Computed values

1. monoclinic BiK₅O₅ (No. 5): r2SCAN modulus of elasticity in shear 18 GPa, Young's modulus 46 GPa
2. tetragonal AlCo₄Mn₃ (No. 139), (211) facet: r2SCAN E_vac − EF 4.04 eV